DFT-PBEsol gives Cu2Gd (space group Fd-3m) a volume of 16.5 Å³ per atom.
r2SCAN+D3(BJ)-ATM gives Ag2GeS4Sb (space group Pmn21) a volume of 22.0 Å³ per atom.